Simulation summary

compound; theory; segregation energy from the bulk [eV]; shift of the electron barrier [eV]; volume added by the dopant [Å³]
substitutional indium impurity at the a-Ni0.50(Si,Ge)0.50-on-Si0.5Ge0.5 contact (sample 4, atomic plane 3, Si site 2, first shell of 3 Ge and 1 Si); r2SCAN (VASP, relaxed, spin orbit: False); -0.332; 0.228; 4.83